Calculated properties

Task: estimate the r²SCAN+rVV10 result for Cu2HgSiTe3S (Cm, monoclinic) (remark: without LO-TO splitting).
Answer: highest-frequency Γ mode without LO–TO splitting 453 cm^-1